Computed values

| Formula | Symmetry | Method | Result |
|---|---|---|---|
| NiPtAg2 | P4mm | r2SCAN | average Bader charge of Ni 0.31 e; average Bader charge of Pt -0.38 e; average Bader charge of Ag 0.04 e |
| Al4Pu4O11 | Pm | HSE06 | theoretical E_gap 1.21 eV |